DFT results

a-HfO2 covered by largely disordered CdRh, interfacial oxygen 7 nm⁻² by r2SCAN (remark: a learned potential made the glass) → vacuum work function of the separated metal slab 5.281 eV